TiCl4 on fluorinated m-HfO2(001) (7.6 bridging F/nm²), coverage 0.95 per nm², intact; r2SCAN+rVV10 (remark: one of several forms of this termination; the surface is metastable, as it has a lower form); surface distortion energy: 0.95 eV; adsorbate distortion energy: 1.57 eV; interaction energy of adsorbate and substrate frozen in their adsorbed geometries: -4.61 eV; nonlocal dispersion component of E_ads: -0.55 eV; change in zero-point energy upon adsorption: 0.03 eV; highest harmonic wavenumber of the adsorbate: 488 cm-1
Ag, aluminum substitutional; GGA-PBEsol (remark: this method missed its lab check); hydrostatic strain-induced shift in formation energy at ΔV/V = -1.5%: -16 meV; hydrostatic strain-induced shift in formation energy at ΔV/V = +1.5%: 15 meV; ΔEf at -2% biaxial strain in the (111) plane: -36 meV; ΔEf at +2% biaxial strain in the (111) plane: 20 meV; ΔEf at -1% strain under uniaxial stress along [100]: -2 meV; ΔEf at +1% strain under uniaxial stress along [100]: 0 meV
Mo(PhEt)2 adsorbed on Mo(110) precovered with 4.6 NH per nm², 1.75 nm² cell, PhEt: ethylbenzene; rev-vdW-DF2; shortest C–Mo bond length between adsorbate and surface: 2.26 Å; longest C–C bond in the adsorbed species: 1.53 Å; maximum Mo-C bond length within the adsorbate: 2.45 Å
2H-WSe2, magnesium on the tungsten site, with the pure elements as reservoirs; HSE (remark: a hybrid suits this metal reservoir poorly; not checked against measurements); defect formation energy with EF halfway between the VBM and CBM: 2.33 eV; most stable charge state with the Fermi level at midgap: -1 e; formation energy in the 0 charge state with the Fermi level at the valence band maximum: 2.78 eV; formation energy in the -1 charge state with the Fermi level at the valence band maximum: 3.09 eV; formation energy in the -2 charge state with the Fermi level at the valence band maximum: 4.21 eV
interstitial F in a non-crystalline In-Ga-Zn mixed oxide (In:Ga:Zn = 1:1:4 by moles of metal), at a site where it rests at charge -1 as a fluoride ion, with F bonded to Zn at 2.01 Å, In at 2.40 Å, Zn at 2.49 Å, In at 2.57 Å, Fermi level at the conduction band minimum, against ½F2; HSE (remark: a learned potential made the glass; not checked against measurements; one site in one model); formation energy in charge state -1: -2.70 eV
amorphous In-Ga-Zn oxide (In:Ga:Zn = 4:1:1), O atom (bonded to 4 In; 3.93 Å from the defect) at interstitial H (charge -1; as H on metal; nearest metals In at 1.9 Å, In at 2.1 Å, In at 2.9 Å, In at 3.0 Å and Zn at 3.4 Å); r²SCAN (remark: not checked against measurements; a learned potential made the glass; usually not the lowest form at this charge; without the cell's charged background, about 0.2 eV higher per unit of positive charge; with the core hole its sign may differ); O 1s binding energy shift in the initial-state approximation, relative to the O mean in the pristine film: -0.20 eV; O 1s binding energy shift without final-state effects, relative to the same atom in the absence of the defect: 0.11 eV
CuAl2 in I4/mcm, interstitial F, under 1 bar each of HF and H2, if no compound forms; RPBE on rescaled r2SCAN geometries (remark: not checked against measurements); log₁₀ ceq (dissolved F atoms per host atom, T = 100 °C): -4.7; log₁₀ ceq (dissolved F atoms per host atom, T = 400 °C): -4.8; log₁₀ ceq (dissolved F atoms per host atom, T = 800 °C): -4.7
CH2CH adsorbed on Si-terminated IrSi(011) (axes b < a < c); r2SCAN+rVV10//rev-vdW-DF2 (remark: the same calculation in rev-vdW-DF2 missed its lab check); energy of formation from CH4(g) and H2(g): 1.70 eV
amorphous HfF4, ligand transfer F* + SiHCl(CH3)2 → Cl* + SiHF(CH3)2, which hands Cl to a top Hf atom (originally bonded to 6 F), 1.39 nm² cell; transition-state theory on rev-vdW-DF2//r2SCAN+rVV10 (remark: r2SCAN+rVV10 missed its lab check on barriers; one site of one small amorphous model); common logarithm of the reaction frequency per free site in s⁻¹ at 150 °C, gas supplied at 1 Torr: 0.6; common logarithm of the reaction frequency per free site in s⁻¹ at 250 °C, gas supplied at 1 Torr: 0.5; common logarithm of the reaction frequency per free site in s⁻¹ at 350 °C, gas supplied at 1 Torr: 0.5; lg(k/s⁻¹) at 150 °C, reactant already adsorbed: 5.8; lg(k/s⁻¹) at 250 °C, reactant already adsorbed: 7.1; lg(k/s⁻¹) at 350 °C, reactant already adsorbed: 8.0
decomposition of chemisorbed or physisorbed CH3CCHCCH2 to surface-bound CH2CCHCCH2 and H on Al/Rh-terminated RhAl(110); rev-vdW-DF2 (remark: not checked against measurements); energy of reaction with all species adsorbed separately: -0.10 eV
HCl* → Cl* + H* on Cl-precovered Rh(111) (4.0 Cl atoms/nm²), 1.01 nm² cell; harmonic transition-state theory on rev-vdW-DF2 (remark: this method missed its lab check on clean surfaces' barriers; an adsorbed state may be short-lived; the saddle is mainly another motion than the bond's breaking); decadic logarithm of the forward rate coefficient in s⁻¹ at 200 °C: 13.0; decadic logarithm of the forward rate coefficient in s⁻¹ at 300 °C: 13.1; decadic logarithm of the forward rate coefficient in s⁻¹ at 400 °C: 13.0
aqueous conversion of [Bi(C3H4N2)(OH)(H2O)4]²⁺ (pentagonal pyramidal, singlet, ligand bound by 1 ring N, protonated at ring N) to [Bi(C3H4N2)(OH)(H2O)5]²⁺ (pentagonal bipyramidal, singlet, ligand bound by 1 ring N, protonated at ring N), balanced by liquid water; ligand, in any protonation state: pyrazole; ωB97M-V/SMD//B3LYP-D4 with no outer waters (remark: not checked against measurements); standard ΔG at 25 °C: 4.4 kJ mol⁻¹
ordered Hf0.5Zr0.5O2 in Pc, N_i diffusion, an ordered alloy, path: the lowest for long-range travel along one line, charge -3; GGA-PBEsol (remark: a rival form or path lies close; not checked against measurements); activation volume for migration (positive when the barrier increases with pressure): -2.3 Å^3; strain derivative of the migration barrier for biaxial strain in the (001) plane (tensile positive): 121 meV/%; slope of the hopping barrier versus tensile strain for uniaxial loading along [100]: 60 meV/%
Y-substituted SrTiO3 perovskite (2 Y replacing Ti, 1 O vacancy, 8-f.u. cell), lowest arrangement found, stress-free, space group P1, pseudocubic axes a ≤ b ≤ c, single domain at 0 K and fixed strain; r2SCAN+rVV10 with PBEsol's Born charges and ε∞ (remark: this method missed its lab check; the cell is polar, so this may be a frozen ferroelectric's response; omits the quantum motion that keeps real SrTiO3 non-polar); smallest principal value of the zero-frequency dielectric tensor: 24.7; second-largest principal static dielectric constant: 30.5; highest principal value of the static permittivity tensor: 35.2
Al3Ti in I4/mmm, V_Al–O complex, the lowest of the inequivalent Al sites, O next to 2 Al and 2 Ti, including the vacancy's formation, O taken from H2O with release of H2, removed Al referred to the pure element; r²SCAN (remark: not checked against measurements); E_sol (no ZPE): 1.42 eV; solution energy E_sol including zero-point energy: 1.19 eV
ZnGaInO4 in P2/m, platinum on the gallium site, Ga and Zn ordered in rows, charge 0, spin 1/2, about Cs symmetry, nucleus: Pt with 5 O at 2.02 to 2.18 Å, part of the defect and with the most spin; DD-PBE0 on HSE06 geometries; Voronoi spin population of the atom: 0.607 electrons
ReBe2 in P63/mmc, (11-20) top surface, current in that plane and perpendicular to [0001], single crystal with fully diffuse surfaces; r2SCAN + a Boltzmann size-effect model (remark: not checked against measurements; its bulk resistivity comes from a calculation that missed its lab check); thin-film resistivity at 295 K and 5 nm thickness: 27.8 uOhm cm; thin-film resistivity at 295 K and 10 nm thickness: 22.5 uOhm cm; thin-film resistivity at 295 K and 20 nm thickness: 19.8 uOhm cm
gaseous ZrH2, name: zirconium dihydride; binary-encounter-Bethe (BEB) theory on Hartree-Fock orbitals with an ωB97M-V threshold (remark: not checked against measurements; Hartree-Fock's electronic state may differ from DFT's); total EI cross section (50 eV): 7.00 Å²; total EI cross section (70 eV): 6.84 Å²; total EI cross section (100 eV): 6.28 Å²; total EI cross section (200 eV): 4.65 Å²; total EI cross section (500 eV): 2.61 Å²; total EI cross section (1000 eV): 1.56 Å²
amorphous SiO2 surface with an OH density of 4.1 nm⁻², methoxo(methyl)bis(methylcyclopentadienyl)hafnium adsorbed on a full inhibitor layer of butylphosphonic acid (bound by BuPO3H2 + OH* → PC4H10O3* + H2O; 3.4 per nm²), 1.45 nm² cell; transition-state theory on HSE06-D3(BJ)//r2SCAN+rVV10 (remark: not checked against measurements; one patch of a glass that a learned potential made; the slab has a lower form; with estimated vibrations); molecular desorption activation energy from the local Arrhenius slope at 250 °C: 0.82 eV; log10 of the molecular desorption rate constant in s⁻¹ at 150 °C: 8.9; log10 of the molecular desorption rate constant in s⁻¹ at 250 °C: 10.8; log10 of the molecular desorption rate constant in s⁻¹ at 350 °C: 12.1
HfSiO4 layer on the (001) surface of silicon, O atom (bonded to 2 Si at 1.64 Å with an angle of 144°; 4.1 Å from the defect's centre; 0.1 Å into the Si from the interface) at a Si dangling bond (backed by three Si) (charge 0; spin moment 1 μB; 0.6 Å into the Si from the interface) in a stack; HSE06 ΔSCF (remark: atoms' shifts narrowly missed their lab check; one small model of the interface; the mean of any spin-split line); O 1s binding energy shift with respect to the same atom without the defect: 0.01 eV
β-Ga2O3 in C2/m, Bi on Ga's site, charge 0, on the Ga site with 6 O at 1.94 to 2.07 Å, atom: O with 3 Ga at 1.86 to 1.99 Å, 3.1 Å from the defect; r²SCAN; ground-state q_Bader(O): -1.30 e; change in O Bader charge relative to the perfect crystal: 0.00 e
gaseous RuCp(SiH3)(CO)2, name: dicarbonyl(cyclopentadienyl)(silyl)ruthenium; PBE0-D3(BJ)//ωB97X-D3(BJ) (remark: not checked against measurements); vertical ionization energy: 8.33 eV; IE_ad: 7.83 eV; adiabatic electron affinity (AEA): 0.42 eV; VDE (anion): 1.45 eV
gaseous GaBr3(C2H4), name: tribromo(ethylene)gallium; ωB97X-D3(BJ); Hirshfeld charge on Ga: 0.38 e; Hirshfeld atomic charge of each Br: -0.18 e; net charge on the bound ethylene molecule from Hirshfeld population analysis: 0.17 e
hydroxylated α-Al2O3(0001), with 15.3 bridging OH per nm², ordered monolayer of the aminosilane C10H17NSi (O-H* + R-SiMe2(NMe2) → O-SiMe2R* + HNMe2, R = phenyl), 3.41 molecules per nm², 2 per cell; rev-vdW-DF2 (remark: this kind of calculation missed its lab check; such tilts were far too large; includes a rearrangement of the surface); average tail tilt angle from the surface normal: 27 °
Si(001)-2x1:H, reaction SiH3(g) + H* → SiH4(g) (abstraction by a radical) at a surface Si atom, 2.36 nm² cell; ωB97M-V//r2SCAN+rVV10 with a CCSD(T) cluster correction (remark: not checked against measurements); adsorption energy of the reactant before it reacts (negative values mean binding): -0.26 eV; reaction energy with both reactants and products at infinite separation: -0.47 eV; energy of reaction from isolated reactants to adsorbed products, before any product desorbs: -0.74 eV; desorption energy of the gas-phase product: 0.28 eV
Cu_2 cluster on monolayer WS2, lowest form found, unreacted with the surface; HSE06+D3(BJ)//r2SCAN+rVV10 (remark: the same calculation in r2SCAN+rVV10 missed its lab check); Eb/n relative to isolated adatoms (positive = attractive): 0.50 eV; adatom detachment energy (one atom, final state an isolated adatom): 1.00 eV; mean adsorption energy per atom relative to free atoms (positive = exothermic): 1.59 eV
amorphous oxide of In and Ga in the atomic ratio 1:2, O atom (bonded to 1 In and 3 Ga; 3.27 Å from the defect) at an O vacancy (charge +2; the missing O was bonded to 1 In and 2 Ga; nearest metals Ga at 1.7 Å, Ga at 1.9 Å, In at 2.2 Å, In at 3.2 Å and Ga at 3.5 Å); r²SCAN (remark: such values missed their lab check; a learned potential made the glass); ¹⁷O QCC (C_Q): -2.21 MHz; η (EFG): 0.54
single O adatom on uncoated TiN(100); rev-vdW-DF2 (remark: not checked against measurements); adatom adsorption energy E_ads (gas-phase atom as zero, negative if bound): -6.105 eV
4H-SiC in P63mc, interstitial N, 4H polytype, charge -1, C1 symmetry, atom: the defect's N, with 1 C and 3 Si as neighbours; r²SCAN; largest eigenvalue of the on-site force-constant matrix (all other atoms held fixed): 63.8 eV/Å²; on-site force constant along the intermediate principal axis (all other atoms fixed): 25.2 eV/Å²; on-site force constant along the softest direction (all other atoms fixed): 4.08 eV/Å²
the aqueous cleavage of the Ge-O bond of Ge(OGeH3)(OH)2-OGeH3 (a cluster model of GeO2) by HF, 3 further explicit waters, etchant at 1 mol/L, associative path; r2SCAN-D4/SMD//B3LYP-D4 (remark: this method missed its lab check); Gibbs free energy of the reactant complex relative to the separated reactants at 25 °C: 5.6 kJ mol⁻¹; free energy of TS1 with respect to the isolated reactants at 25 °C (Ge–F formation with 2 H transfers): 31.9 kJ mol⁻¹; free-energy difference at 25 °C (first intermediate, an adduct, minus separated reactants): 5.4 kJ mol⁻¹; relative Gibbs energy of TS2 (hydrogen transfer, 25 °C, separated reactants as zero): 9.6 kJ mol⁻¹; relative Gibbs energy of the adduct INT2 (25 °C, separated reactants as zero): 2.8 kJ mol⁻¹; Gibbs free energy change from the isolated reactants to transition state 3 (germanium–oxygen bond scission) at 25 °C: 24.6 kJ mol⁻¹
the gas-phase dissociative ionization e⁻ + Ge(OEt) → Ge⁺ + OEt + 2 e⁻; CCSD(T)//ωB97X-D3(BJ) (remark: not checked against measurements; a structure keeps a stray imaginary mode); thermodynamic threshold (T = 0 K): 11.51 eV
borophosphosilicate glass with three B and two P to 14 Si (modelled as Si28B6P4O75), one triplet O2 molecule, at one cell's bottleneck, in a ring of 5 Si, 1 B, 1 P and 7 O atoms, centred 1.99 Å from the nearest atom of the undisturbed glass, closest contact O to O 2.50 Å, at the transition state; r2SCAN+rVV10 (remark: the glass is a bond-switching model; the search can miss sites where the gas takes an electron or reacts); largest harmonic wavenumber of the guest species with the host immobilized: 1620 cm-1; rigid-host harmonic frequency ω of guest mode 2 (in descending order of frequency): 250 cm-1; 3rd highest guest harmonic frequency in the frozen-host approximation: 240 cm-1; 4th highest harmonic eigenfrequency of the guest with the glass immobilised: 190 cm-1; 5th highest harmonic eigenfrequency of the guest with the glass immobilised: 110 cm-1